Relaxed structures from a DFT study of Bi on Sb's site in Al8SbAs7 (F-43m)

They can include metastable forms and reference structures, such as a clean host or a free molecule. Learned potentials proposed many of the starting structures, and made any amorphous part.

A periodic cell (Al32As28BiSb3), relaxed in r2SCAN:
64
Lattice="0 11.485 0 -11.485 0 0 0 0 11.485" pbc="T T T"
As -2.883 2.881 0.005
As -8.608 8.606 0.004
Al -4.318 1.43 1.429
Al -1.434 4.313 1.429
Al -10.056 7.172 1.43
Al -7.178 10.054 1.431
Al -9.967 1.525 1.522
Al -7.239 4.252 1.496
Al -4.255 7.233 1.497
Al -1.532 9.961 1.525
As -2.887 0.009 2.88
As -5.739 2.873 2.869
As -0.011 2.883 2.881
As -2.876 5.735 2.869
As -8.615 5.75 2.872
As -11.481 8.605 2.875
As -5.753 8.614 2.87
As -8.608 11.48 2.878
Al -7.237 1.498 4.25
Al -1.502 7.234 4.248
Al -1.435 1.429 4.313
Al -9.993 4.254 4.252
Al -4.316 4.311 4.311
Al -7.178 7.175 4.312
Al -4.257 9.988 4.251
Al -10.059 10.053 4.308
Sb -5.749 -0.001 5.742
As -8.617 2.873 5.747
As -2.876 2.87 5.733
As -5.746 5.744 5.742
Sb -0.008 5.742 5.741
As -8.619 8.614 5.734
As -2.875 8.614 5.747
As -0.001 11.483 5.743
Al -10.058 1.432 7.173
Al -4.257 1.496 7.232
Al -1.503 4.249 7.233
Al -7.177 4.31 7.173
Al -9.993 7.232 7.231
Al -4.315 7.175 7.175
Al -7.241 9.987 7.234
Al -1.437 10.054 7.172
As -8.609 0.008 8.604
As -11.482 2.88 8.605
As -5.752 2.872 8.613
As -8.617 5.734 8.611
As -2.875 5.749 8.612
As -5.739 8.615 8.613
As -0.011 8.605 8.602
As -2.884 11.48 8.603
Al -1.526 1.52 9.963
Al -4.256 4.252 9.989
Al -7.238 7.233 9.985
Al -9.968 9.963 9.96
Al -7.177 1.431 10.053
Al -10.058 4.31 10.053
Al -1.437 7.173 10.051
Al -4.314 10.052 10.053
Bi -0.003 0 11.482
As -8.608 2.88 11.476
Sb -5.747 5.743 11.483
As -0.003 5.744 11.481
As -2.884 8.604 11.478
As -5.746 11.483 11.481

A periodic cell (Al32As28BiSb3, charge +2, atomic moments summing to 1.2 μB), relaxed in r2SCAN:
64
Lattice="0 11.485 0 -11.485 0 0 0 0 11.485" pbc="T T T"
As -5.748 -0.001 -0.001
As -2.886 2.874 0.024
Sb -5.75 5.739 0.008
As -0.006 5.741 -0.001
As -8.615 8.603 0.025
Bi -0.024 11.464 0.019
Al -4.326 1.418 1.434
Al -1.433 4.326 1.429
Al -10.071 7.162 1.434
Al -7.163 10.056 1.429
Al -9.927 1.562 1.529
Al -7.244 4.245 1.503
Al -4.244 7.245 1.504
Al -1.554 9.934 1.55
As -2.887 0.012 2.881
As -5.734 2.873 2.866
As -0.028 2.874 2.88
As -2.881 5.728 2.876
As -8.616 5.755 2.866
As -11.477 8.6 2.882
As -5.76 8.609 2.876
As -8.614 11.461 2.881
Al -7.238 1.521 4.238
Al -9.968 4.251 4.237
Al -1.508 7.244 4.241
Al -4.244 9.981 4.24
Al -1.439 1.419 4.32
Al -4.322 4.312 4.315
Al -7.177 7.168 4.315
Al -10.071 10.05 4.32
As -0.005 -0.001 5.742
As -2.873 2.874 5.726
As -5.748 5.742 5.741
Sb -0.012 5.738 5.745
As -8.616 8.616 5.726
Sb -5.751 11.475 5.744
As -8.619 2.871 5.757
As -2.88 8.608 5.757
Al -10.064 1.426 7.164
Al -4.242 1.521 7.232
Al -1.51 4.246 7.237
Al -7.173 4.317 7.167
Al -9.969 7.248 7.233
Al -4.321 7.169 7.171
Al -7.244 9.98 7.238
Al -1.433 10.056 7.159
As -8.604 0.023 8.597
As -11.467 2.886 8.597
As -5.761 2.871 8.613
As -8.619 5.729 8.613
As -2.873 5.756 8.61
As -5.734 8.616 8.61
As -0.028 8.604 8.61
As -2.886 11.461 8.609
Al -1.534 1.562 9.923
Al -9.926 9.954 9.923
Al -4.242 4.252 9.964
Al -7.238 7.247 9.964
Al -7.169 1.426 10.057
Al -10.064 4.32 10.056
Al -1.439 7.164 10.065
Al -4.326 10.05 10.065
As -8.604 2.886 11.458
As -2.888 8.602 11.471

A periodic cell (Al32As28BiSb3, charge +1, atomic moments summing to 0.6 μB), relaxed in r2SCAN:
64
Lattice="0 11.485 0 -11.485 0 0 0 0 11.485" pbc="T T T"
As -2.893 2.886 0.008
As -8.603 8.596 0.009
Al -4.317 1.428 1.43
Al -1.44 4.321 1.427
Al -10.061 7.171 1.43
Al -7.167 10.05 1.427
Al -9.942 1.547 1.525
Al -7.239 4.251 1.501
Al -4.251 7.239 1.501
Al -1.539 9.949 1.54
As -2.888 0.008 2.879
As -5.738 2.87 2.866
As -0.025 2.874 2.872
As -2.878 5.734 2.873
As -8.619 5.751 2.866
As -11.481 8.601 2.879
As -5.755 8.611 2.873
As -8.615 11.464 2.873
Al -7.237 1.512 4.248
Al -9.977 4.252 4.248
Al -1.439 1.421 4.316
Al -4.319 4.312 4.311
Al -7.177 7.169 4.311
Al -1.504 7.245 4.253
Al -10.067 10.05 4.315
Al -4.245 9.986 4.253
As -0.004 0 5.742
As -8.621 2.868 5.747
As -2.875 2.872 5.728
As -5.746 5.742 5.74
Sb -0.012 5.737 5.737
As -8.618 8.613 5.728
Sb -5.754 11.476 5.738
As -2.876 8.614 5.754
Al -10.061 1.429 7.171
Al -4.245 1.512 7.237
Al -1.505 4.249 7.238
Al -7.176 4.313 7.168
Al -9.977 7.245 7.238
Al -4.317 7.173 7.174
Al -7.242 9.983 7.239
Al -1.432 10.058 7.171
As -8.607 0.013 8.599
As -11.477 2.882 8.599
As -5.759 2.872 8.609
As -8.618 5.731 8.608
As -2.877 5.752 8.61
As -5.738 8.613 8.61
As -0.017 8.607 8.61
As -2.884 11.472 8.609
Al -1.528 1.554 9.962
Al -4.252 4.258 9.984
Al -7.233 7.238 9.984
Al -9.934 9.961 9.962
Al -7.172 1.426 10.052
Al -10.063 4.317 10.051
Al -1.438 7.167 10.058
Al -4.322 10.051 10.058
As -5.746 0 11.484
As -8.608 2.882 11.463
Sb -5.753 5.738 11.48
As -0.004 5.743 11.484
As -2.886 8.603 11.473
Bi -0.025 11.464 11.473

A periodic cell (Al64As56BiSb7, charge +1, atomic moments summing to 0.6 μB), relaxed in r2SCAN:
128
Lattice="-11.485 0 11.485 0 11.485 11.485 -11.485 11.485 0" pbc="T T T"
As -2.883 2.883 0.007
Sb -5.743 5.747 0.002
As -8.604 8.603 0.012
As -2.877 0.011 2.875
As -5.737 2.872 2.872
As -0.009 2.883 2.88
As -8.611 5.745 2.874
As -2.873 5.738 2.871
As -11.473 8.602 2.881
As -5.748 8.613 2.872
As -8.604 11.477 2.881
Al -4.312 4.314 4.311
Al -7.172 7.172 4.312
Al -10.052 10.055 4.316
Al -12.912 12.916 4.317
Sb -5.743 0.01 5.742
As -8.612 2.873 5.748
As -2.874 2.872 5.736
Sb -11.484 5.747 5.742
As -5.743 5.742 5.742
As -8.613 8.612 5.737
As -2.873 8.613 5.748
As -11.485 11.483 5.742
Sb -5.745 11.486 5.74
As -14.357 8.613 5.751
As -8.615 14.356 5.75
Al -7.173 4.314 7.173
Al -9.99 7.238 7.239
Al -4.314 7.173 7.171
Al -7.24 9.985 7.238
Al -12.916 10.055 7.174
Al -10.056 12.915 7.173
Al -15.728 12.979 7.242
Al -12.98 15.723 7.238
As -8.61 0.012 8.608
As -11.479 2.884 8.603
As -5.749 2.872 8.612
As -8.613 5.738 8.612
As -2.874 5.745 8.611
As -14.358 5.753 8.612
As -17.219 8.614 8.614
As -11.493 8.614 8.613
As -5.738 8.613 8.612
As -0.014 8.605 8.605
As -14.355 11.477 8.614
As -8.616 11.491 8.613
As -2.883 11.476 8.603
As -11.478 14.355 8.614
As -5.753 14.355 8.612
As -8.616 17.219 8.613
Al -7.241 7.239 9.988
Al -9.992 9.985 9.989
Al -12.981 12.978 9.989
Al -15.732 15.724 9.99
Al -10.055 4.318 10.053
Al -12.916 7.175 10.054
Al -15.795 10.055 10.054
Al -4.318 10.057 10.052
Al -18.651 12.916 10.058
Al -7.176 12.915 10.053
Al -10.055 15.795 10.053
Al -12.916 18.648 10.053
Bi -11.49 0.014 11.479
As -8.604 2.883 11.477
As -11.486 5.744 11.484
Sb -5.744 5.746 11.482
As -14.356 8.614 11.477
As -8.616 8.615 11.491
As -2.882 8.603 11.47
As -17.226 11.483 11.486
Sb -11.487 11.489 11.484
As -5.746 11.485 11.484
As -14.356 14.355 11.492
As -8.616 14.355 11.478
As -11.485 17.224 11.485
Al -12.917 4.317 12.915
Al -10.057 7.175 12.914
Al -18.653 10.056 12.917
Al -7.177 10.056 12.914
Al -15.796 12.915 12.915
Al -4.32 12.917 12.911
Al -12.917 15.795 12.916
Al -10.054 18.648 12.916
Al -15.731 7.238 12.98
Al -12.981 9.985 12.979
Al -21.441 13.008 13.015
Al -9.992 12.978 12.98
Al -18.718 15.731 12.986
Al -7.239 15.724 12.978
Al -15.738 18.714 12.983
Al -13.011 21.421 13.01
As -8.615 5.753 14.356
As -11.479 8.615 14.355
As -5.753 8.614 14.354
As -14.356 11.491 14.356
As -8.616 11.479 14.354
As -17.22 14.356 14.356
As -11.493 14.355 14.355
As -14.358 17.219 14.355
Al -12.982 7.238 15.73
Al -15.731 9.984 15.731
Al -18.72 12.981 15.735
Al -7.243 12.979 15.727
Al -21.471 15.73 15.736
Al -9.992 15.724 15.731
Al -12.986 18.713 15.736
Al -15.736 21.458 15.734
Al -10.056 10.056 15.794
Al -12.917 12.916 15.796
Al -15.798 15.796 15.796
Al -18.659 18.657 15.798
Sb -11.487 5.747 17.227
As -8.617 8.614 17.218
As -11.487 11.485 17.226
As -14.359 14.355 17.219
As -17.23 17.225 17.226
Al -12.919 10.056 18.653
Al -10.059 12.918 18.651
Al -15.738 12.978 18.718
Al -12.987 15.732 18.715
Al -18.66 15.796 18.658
Al -21.474 18.715 18.719
Al -15.801 18.656 18.655
Al -18.721 21.458 18.719
Al -13.019 13.011 21.435
Al -21.445 21.422 21.443
Al -15.74 15.732 21.467
Al -18.719 18.713 21.468

A periodic cell (Al64As56BiSb7), relaxed in r2SCAN:
128
Lattice="-11.485 0 11.485 0 11.485 11.485 -11.485 11.485 0" pbc="T T T"
As -2.881 2.881 0.005
Sb -5.743 5.743 0.001
As -8.604 8.604 0.005
As -2.883 0.007 2.881
As -5.737 2.872 2.872
As -0.006 2.881 2.883
As -8.612 5.747 2.872
As -2.872 5.738 2.872
As -11.48 8.604 2.879
As -5.747 8.613 2.872
As -8.604 11.48 2.881
Al -4.312 4.312 4.311
Al -7.174 7.174 4.311
Al -10.054 10.052 4.311
Al -12.918 12.917 4.312
Sb -5.744 0.001 5.742
As -8.613 2.872 5.747
As -2.873 2.872 5.737
Sb -11.485 5.743 5.741
As -5.743 5.743 5.742
Sb -0.002 5.743 5.743
As -8.614 8.614 5.737
As -2.872 8.613 5.748
As -11.484 11.485 5.74
Sb -5.743 11.484 5.742
As -14.357 8.614 5.753
As -8.615 14.356 5.752
Al -7.174 4.312 7.173
Al -9.99 7.239 7.238
Al -4.312 7.174 7.174
Al -7.24 9.989 7.239
Al -12.915 10.055 7.174
Al -10.055 12.915 7.175
Al -15.731 12.98 7.238
Al -12.982 15.73 7.239
As -8.605 0.008 8.605
As -11.479 2.88 8.605
As -5.747 2.873 8.612
As -8.614 5.738 8.613
As -2.873 5.747 8.612
As -14.355 5.752 8.614
As -17.219 8.615 8.614
As -11.491 8.614 8.614
As -5.737 8.614 8.613
As -0.006 8.603 8.603
As -14.356 11.479 8.614
As -8.614 11.492 8.614
As -2.882 11.48 8.603
As -11.479 14.357 8.614
As -5.753 14.356 8.614
As -8.614 17.217 8.614
Al -7.239 7.24 9.989
Al -9.989 9.99 9.989
Al -12.981 12.981 9.989
Al -15.731 15.731 9.989
Al -10.053 4.312 10.053
Al -12.916 7.175 10.055
Al -15.796 10.055 10.055
Al -4.311 10.052 10.053
Al -18.657 12.917 10.052
Al -7.175 12.915 10.055
Al -10.055 15.796 10.055
Al -12.918 18.658 10.052
Bi -11.484 0.001 11.481
As -8.605 2.879 11.478
As -11.485 5.741 11.485
Sb -5.743 5.743 11.484
As -14.356 8.615 11.479
As -8.615 8.614 11.491
As -2.88 8.603 11.48
As -17.23 11.485 11.485
Sb -11.485 11.486 11.484
As -5.74 11.485 11.484
As -14.356 14.356 11.491
As -8.615 14.356 11.478
As -11.486 17.231 11.485
Al -12.917 4.312 12.917
Al -10.055 7.175 12.915
Al -18.658 10.053 12.918
Al -7.175 10.055 12.915
Al -15.796 12.915 12.915
Al -4.313 12.918 12.916
Al -12.915 15.796 12.915
Al -10.052 18.657 12.917
Al -15.731 7.239 12.98
Al -12.98 9.99 12.98
Al -21.446 13.01 13.01
Al -9.99 12.981 12.98
Al -18.72 15.735 12.983
Al -7.239 15.73 12.981
Al -15.737 18.719 12.985
Al -13.011 21.447 13.01
As -8.614 5.752 14.355
As -11.479 8.615 14.355
As -5.753 8.614 14.356
As -14.356 11.491 14.355
As -8.614 11.479 14.356
As -17.218 14.356 14.354
As -11.491 14.356 14.356
As -14.356 17.218 14.356
Al -12.981 7.239 15.731
Al -15.73 9.989 15.73
Al -18.718 12.985 15.736
Al -7.239 12.981 15.731
Al -21.47 15.737 15.736
Al -9.989 15.731 15.73
Al -12.985 18.72 15.736
Al -15.736 21.47 15.736
Al -10.055 10.055 15.796
Al -12.915 12.915 15.795
Al -15.796 15.796 15.796
Al -18.659 18.658 15.797
As -8.614 8.615 17.219
As -11.486 11.485 17.229
As -14.355 14.356 17.218
As -17.227 17.228 17.227
Al -12.917 10.053 18.658
Al -10.054 12.917 18.657
Al -15.737 12.985 18.718
Al -12.984 15.735 18.719
Al -18.658 15.796 18.658
Al -21.47 18.719 18.718
Al -15.797 18.658 18.66
Al -18.72 21.472 18.72
Al -13.01 13.009 21.445
Al -21.445 21.445 21.444
Al -15.736 15.736 21.47
Al -18.719 18.719 21.47

A periodic cell (Al32As28BiSb3, charge +2, net moment 2 μB), relaxed in HSE06:
64
Lattice="0 11.485 0 -11.485 0 0 0 0 11.485" pbc="T T T"
As -2.884 2.873 0.029
Sb -5.747 5.741 0.011
As -8.616 8.606 0.029
Bi -0.032 11.458 0.027
Al -4.329 1.417 1.437
Al -1.435 4.333 1.43
Al -10.072 7.16 1.438
Al -7.156 10.054 1.431
Al -9.917 1.573 1.536
Al -7.241 4.248 1.504
Al -4.248 7.241 1.504
Al -1.562 9.928 1.557
As -2.889 0.013 2.883
As -5.735 2.874 2.869
As -0.033 2.874 2.879
As -2.881 5.732 2.876
As -8.616 5.755 2.869
As -11.477 8.601 2.883
As -5.757 8.608 2.876
As -8.615 11.456 2.879
Al -7.237 1.521 4.242
Al -9.968 4.252 4.242
Al -1.509 7.241 4.244
Al -4.248 9.981 4.244
Al -1.442 1.418 4.323
Al -4.321 4.315 4.314
Al -7.174 7.169 4.315
Al -10.072 10.047 4.324
As -0.004 0 5.741
As -2.875 2.874 5.728
As -5.747 5.742 5.741
Sb -0.017 5.741 5.742
As -8.616 8.614 5.728
Sb -5.747 11.472 5.742
As -8.617 2.872 5.753
As -2.882 8.607 5.752
Al -10.061 1.428 7.16
Al -4.246 1.522 7.232
Al -1.51 4.248 7.236
Al -7.172 4.318 7.166
Al -9.968 7.243 7.232
Al -4.321 7.169 7.169
Al -7.241 9.98 7.236
Al -1.436 10.054 7.15
As -8.601 0.026 8.595
As -11.464 2.888 8.596
As -5.758 2.872 8.611
As -8.617 5.731 8.612
As -2.874 5.755 8.609
As -5.734 8.615 8.61
As -0.035 8.605 8.609
As -2.885 11.455 8.609
Al -1.542 1.572 9.91
Al -9.917 9.948 9.909
Al -4.246 4.252 9.962
Al -7.237 7.243 9.963
Al -7.165 1.428 10.055
Al -10.062 4.324 10.056
Al -1.442 7.16 10.066
Al -4.329 10.047 10.066
As -5.747 0.001 11.483
As -8.602 2.887 11.458
As -0.004 5.742 11.483
As -2.888 8.601 11.471

A periodic cell (Al32As28BiSb3, charge +1, net moment 1 μB), relaxed in HSE06:
64
Lattice="0 11.485 0 -11.485 0 0 0 0 11.485" pbc="T T T"
As -2.893 2.887 0.014
As -8.603 8.596 0.013
Al -4.321 1.427 1.431
Al -1.441 4.327 1.427
Al -10.061 7.168 1.431
Al -7.162 10.047 1.427
Al -9.936 1.553 1.527
Al -7.237 4.251 1.498
Al -4.252 7.237 1.5
Al -1.543 9.947 1.542
As -2.887 0.011 2.878
As -5.739 2.872 2.866
As -0.031 2.87 2.868
As -8.617 5.75 2.866
As -2.88 5.736 2.874
As -11.479 8.603 2.877
As -5.753 8.61 2.874
As -8.619 11.458 2.868
Al -7.238 1.512 4.245
Al -9.977 4.251 4.245
Al -1.442 1.42 4.319
Al -4.32 4.313 4.312
Al -7.176 7.17 4.312
Al -1.504 7.244 4.251
Al -10.069 10.047 4.319
Al -4.244 9.985 4.251
As -0.003 0.001 5.742
As -8.621 2.868 5.746
As -2.877 2.872 5.729
As -5.747 5.743 5.739
Sb -0.015 5.737 5.738
As -8.617 8.613 5.729
Sb -5.751 11.476 5.737
As -2.876 8.613 5.755
Al -10.061 1.428 7.17
Al -4.245 1.512 7.24
Al -1.507 4.248 7.239
Al -7.175 4.314 7.168
Al -9.977 7.243 7.239
Al -4.318 7.171 7.173
Al -7.24 9.983 7.239
Al -1.431 10.058 7.169
As -8.606 0.014 8.6
As -11.475 2.883 8.599
As -5.757 2.874 8.607
As -8.617 5.732 8.607
As -2.877 5.752 8.61
As -5.738 8.611 8.61
As -0.019 8.61 8.613
As -2.879 11.47 8.613
Al -7.168 1.427 10.049
Al -1.53 1.564 9.964
Al -10.062 4.32 10.049
Al -4.253 4.256 9.986
Al -7.233 7.236 9.986
Al -9.926 9.96 9.964
Al -1.439 7.165 10.059
Al -4.324 10.05 10.058
As -5.746 0 11.482
As -8.608 2.881 11.458
Sb -5.748 5.74 11.482
As -0.003 5.743 11.482
As -2.886 8.603 11.471
Bi -0.035 11.456 11.472

A periodic cell (Al32As28BiSb3), relaxed in HSE06:
64
Lattice="0 11.485 0 -11.485 0 0 0 0 11.485" pbc="T T T"
As -5.745 0.003 0
Bi -0.006 0 0.003
As -2.881 2.878 0.005
As -0.003 5.741 0
As -8.611 8.607 0.005
Al -4.315 1.432 1.433
Al -1.437 4.311 1.431
Al -10.059 7.174 1.43
Al -7.177 10.053 1.429
Al -9.97 1.517 1.515
Al -7.24 4.25 1.496
Al -4.256 7.236 1.494
Al -1.523 9.964 1.517
As -2.879 0.006 2.875
As -5.741 2.872 2.871
As -0.009 2.878 2.874
As -2.876 5.739 2.869
As -8.619 5.751 2.869
As -11.481 8.609 2.878
As -5.753 8.614 2.87
As -8.611 11.477 2.876
Al -7.241 1.495 4.249
Al -9.993 4.249 4.249
Al -4.255 9.99 4.249
Al -1.438 1.434 4.31
Al -4.314 4.309 4.309
Al -7.179 7.172 4.309
Al -1.5 7.235 4.25
Al -10.058 10.053 4.313
Sb -5.747 0.001 5.742
As -0.006 0.003 5.738
As -8.617 2.872 5.748
As -2.876 2.872 5.736
As -5.745 5.742 5.739
Sb -0.003 5.742 5.741
As -8.616 8.612 5.734
As -2.876 8.615 5.747
Al -10.058 1.43 7.171
Al -4.255 1.494 7.236
Al -7.179 4.311 7.173
Al -1.501 4.25 7.236
Al -9.995 7.235 7.234
Al -4.315 7.173 7.172
Al -7.24 9.989 7.234
Al -1.434 10.053 7.171
As -8.612 0.009 8.606
As -11.48 2.877 8.604
As -5.754 2.872 8.612
As -8.617 5.737 8.611
As -2.876 5.751 8.613
As -5.739 8.613 8.61
As -0.011 8.608 8.607
As -2.881 11.476 8.605
Al -1.522 1.517 9.965
Al -4.254 4.249 9.988
Al -7.239 7.234 9.988
Al -9.972 9.969 9.967
Al -7.178 1.43 10.054
Al -10.059 4.311 10.052
Al -1.434 7.171 10.054
Al -4.319 10.053 10.053
As -8.611 2.879 11.475
Sb -5.746 5.742 11.484
As -2.882 8.608 11.474

A periodic cell (Al32As28BiSb3, charge +2, net moment 2 μB), relaxed in DD-RSH-CAM:
64
Lattice="0 11.485 0 -11.485 0 0 0 0 11.485" pbc="T T T"
As -2.884 2.874 0.029
Sb -5.748 5.74 0.011
As -8.616 8.606 0.029
Bi -0.031 11.458 0.026
Al -4.329 1.417 1.437
Al -1.435 4.332 1.43
Al -10.072 7.16 1.437
Al -7.157 10.054 1.43
Al -9.917 1.572 1.536
Al -7.242 4.247 1.505
Al -4.247 7.242 1.504
Al -1.561 9.928 1.557
As -2.888 0.013 2.883
As -5.734 2.874 2.868
As -0.033 2.875 2.879
As -2.881 5.731 2.876
As -8.615 5.755 2.869
As -11.476 8.601 2.883
As -5.758 8.608 2.876
As -8.615 11.456 2.879
Al -7.237 1.521 4.241
Al -9.968 4.252 4.241
Al -1.509 7.242 4.243
Al -4.247 9.98 4.243
Al -1.442 1.418 4.323
Al -4.321 4.314 4.315
Al -7.175 7.168 4.315
Al -10.072 10.047 4.323
As -0.004 0 5.741
As -2.874 2.874 5.727
As -5.747 5.742 5.741
Sb -0.018 5.741 5.743
As -8.616 8.615 5.727
Sb -5.748 11.472 5.743
As -8.617 2.872 5.754
As -2.881 8.608 5.753
Al -10.062 1.427 7.16
Al -4.245 1.522 7.232
Al -1.51 4.247 7.237
Al -7.172 4.318 7.166
Al -9.968 7.244 7.232
Al -4.321 7.169 7.169
Al -7.242 9.979 7.236
Al -1.435 10.054 7.151
As -8.601 0.026 8.595
As -11.464 2.888 8.596
As -5.759 2.872 8.612
As -8.617 5.73 8.612
As -2.874 5.756 8.609
As -5.734 8.615 8.61
As -0.034 8.604 8.609
As -2.885 11.455 8.609
Al -1.542 1.571 9.91
Al -9.918 9.948 9.91
Al -4.245 4.251 9.961
Al -7.238 7.244 9.962
Al -7.166 1.428 10.056
Al -10.062 4.323 10.056
Al -1.442 7.16 10.066
Al -4.329 10.047 10.066
As -5.747 0 11.483
As -8.602 2.887 11.457
As -0.004 5.742 11.483
As -2.888 8.601 11.47

A periodic cell (Al32As28BiSb3, charge +1, net moment 1 μB), relaxed in DD-RSH-CAM:
64
Lattice="0 11.485 0 -11.485 0 0 0 0 11.485" pbc="T T T"
As -2.893 2.886 0.014
As -8.603 8.596 0.013
Al -4.321 1.427 1.431
Al -1.441 4.327 1.427
Al -10.062 7.168 1.431
Al -7.163 10.048 1.427
Al -9.936 1.553 1.527
Al -7.238 4.251 1.498
Al -4.252 7.237 1.5
Al -1.543 9.946 1.542
As -2.887 0.011 2.878
As -5.738 2.872 2.866
As -0.031 2.87 2.868
As -2.879 5.735 2.874
As -8.617 5.75 2.866
As -11.479 8.603 2.877
As -5.753 8.61 2.874
As -8.619 11.458 2.868
Al -7.239 1.513 4.245
Al -9.977 4.251 4.246
Al -1.441 1.42 4.319
Al -4.32 4.313 4.312
Al -7.176 7.17 4.312
Al -1.504 7.245 4.251
Al -10.069 10.047 4.319
Al -4.244 9.985 4.251
As -0.003 0 5.742
As -8.621 2.868 5.747
As -2.877 2.872 5.728
As -5.747 5.743 5.739
Sb -0.016 5.736 5.737
As -8.616 8.613 5.729
Sb -5.752 11.475 5.737
As -2.876 8.613 5.755
Al -10.061 1.428 7.17
Al -4.245 1.513 7.24
Al -1.508 4.248 7.24
Al -7.176 4.314 7.168
Al -9.977 7.244 7.239
Al -4.318 7.171 7.173
Al -7.24 9.983 7.239
Al -1.431 10.058 7.17
As -8.606 0.015 8.599
As -11.474 2.883 8.599
As -5.757 2.873 8.607
As -8.617 5.732 8.608
As -2.877 5.752 8.609
As -5.737 8.612 8.61
As -0.019 8.609 8.612
As -2.88 11.47 8.612
Al -7.169 1.426 10.049
Al -1.53 1.563 9.963
Al -10.063 4.32 10.05
Al -4.252 4.256 9.985
Al -7.233 7.236 9.986
Al -9.927 9.96 9.964
Al -1.439 7.165 10.059
Al -4.324 10.05 10.058
As -5.746 0 11.482
As -8.607 2.881 11.458
Sb -5.748 5.739 11.482
As -0.003 5.743 11.482
As -2.886 8.604 11.471
Bi -0.034 11.457 11.472

A periodic cell (Al32As28BiSb3), relaxed in DD-RSH-CAM:
64
Lattice="0 11.485 0 -11.485 0 0 0 0 11.485" pbc="T T T"
As -5.745 0.003 0
Bi -0.006 -0.001 0.003
As -2.881 2.878 0.005
As -0.003 5.741 0
As -8.61 8.607 0.005
Al -4.315 1.432 1.434
Al -1.437 4.311 1.432
Al -10.059 7.174 1.43
Al -7.177 10.053 1.429
Al -9.97 1.518 1.516
Al -7.24 4.25 1.496
Al -4.256 7.236 1.494
Al -1.523 9.963 1.518
As -2.879 0.007 2.875
As -5.74 2.873 2.871
As -0.009 2.878 2.875
As -2.876 5.739 2.869
As -8.619 5.751 2.869
As -11.481 8.608 2.878
As -5.753 8.614 2.87
As -8.61 11.477 2.876
Al -7.241 1.495 4.249
Al -9.993 4.249 4.249
Al -4.255 9.99 4.249
Al -1.438 1.433 4.31
Al -4.314 4.309 4.309
Al -7.179 7.172 4.31
Al -1.5 7.235 4.25
Al -10.058 10.053 4.313
Sb -5.747 0.001 5.742
As -0.006 0.003 5.738
As -8.617 2.872 5.748
As -2.876 2.872 5.736
As -5.745 5.742 5.739
Sb -0.004 5.742 5.741
As -8.616 8.612 5.734
As -2.876 8.615 5.747
Al -10.059 1.43 7.171
Al -4.255 1.494 7.236
Al -7.179 4.311 7.173
Al -1.501 4.25 7.236
Al -9.995 7.234 7.234
Al -4.315 7.173 7.172
Al -7.241 9.989 7.234
Al -1.434 10.053 7.171
As -8.611 0.009 8.606
As -11.48 2.878 8.604
As -5.754 2.872 8.612
As -8.617 5.737 8.611
As -2.876 5.751 8.613
As -5.739 8.613 8.61
As -0.011 8.608 8.607
As -2.881 11.476 8.605
Al -1.523 1.518 9.964
Al -4.255 4.249 9.988
Al -7.238 7.234 9.988
Al -9.972 9.968 9.967
Al -7.178 1.43 10.054
Al -10.059 4.311 10.052
Al -1.434 7.171 10.054
Al -4.319 10.053 10.053
As -8.611 2.879 11.475
Sb -5.746 5.742 11.484
As -2.882 8.608 11.474
